DFT results

Formula & System & Method & Remark & Result \\
\hline
pristine W(110) & Cl atom (in Cl3Ti; bonded to Ti, and to W of the surface; one of 2 alike) of the adsorbed product of the step TiCl4 → TiCl3* + Cl*, 0.88 nm⁻² coverage & PBEsol ΔSCF on r2SCAN+rVV10 geometries & not checked against measurements; the product may have lower forms & core-level Cl 2p3/2 binding-energy shift (relative to Cl bonded to Ti in gaseous TiCl4, after adding the adsorbate-free surface's work function) -2.10 eV \\
bare β-Si3N4(0001) & Cl atom (bonded to Si, and to Si of the surface; Cl-Si 2.48 Å, Cl-surface Si 2.08 Å) of intact adsorbed Si2Cl6, coverage 0.67 per nm² & PBEsol ΔSCF on r2SCAN+rVV10 geometries & not checked against measurements; the surface is metastable, as it has a lower form; partly dissociated, with a bond stretched by over 18%; at best metastable, as a reacted form is lower & core-level Cl 2p3/2 binding-energy shift (relative to Cl bonded to Si in gaseous Si2Cl6) -0.94 eV \\
clean Si(100)-p(2×2) with buckled dimers & Cl atom (in ClMoO2; bonded to Mo) of reacted MoO2Cl2 (split into ClMoO2 (on Si) and Cl (on Si)), 0.85 nm⁻² coverage & PBEsol ΔSCF on r2SCAN+rVV10 geometries & not checked against measurements; other products may be lower & core-level Cl 2p3/2 binding-energy shift (relative to Cl bonded to Mo in gaseous MoO2Cl2) -2.73 eV \\
amorphous HfO2 bearing 6.7 OH groups per square nanometer & Cl atom (bonded to Nb, and to Hf of the surface) of intact adsorbed NbCl5, 0.84 nm⁻² coverage & HSE06 ΔSCF on r2SCAN+rVV10 geometries & not checked against measurements; one small patch, and a learned potential made the glass; a bond of the surface opens & core-level Cl 2p3/2 binding-energy shift (relative to Cl bonded to Nb in gaseous NbCl5, a mean over 5 such atoms) -2.64 eV \\
GaN(10-10) (clean surface) & Cl atom (bonded to Ga of the surface) of reacted Si2Cl6 (split into Cl4Si2 (on Ga and N) and 2 × Cl (on Ga)), 1.01 nm⁻² coverage & HSE06 ΔSCF on r2SCAN+rVV10 geometries & not checked against measurements; other products may be lower & core-level Cl 2p3/2 binding-energy shift (relative to Cl bonded to Si in gaseous Si2Cl6) -3.77 eV \\
Ir(111), with a quarter layer of O in fcc hollows (2×2) & Cl atom (in Cl4Mo; bonded to Mo, and to Ir of the surface; Cl-Mo 2.50 Å, Cl-surface Ir 2.40 Å; one of 2 alike) of reacted MoCl5 (split into Cl4Mo (on Ir and O) and Cl (on Ir)), coverage 0.98 per nm² & PBEsol ΔSCF on r2SCAN+rVV10 geometries & not checked against measurements; other products may be lower & core-level Cl 2p3/2 binding-energy shift (relative to Cl bonded to H in gaseous HCl, after adding the adsorbate-free surface's work function) -3.41 eV \\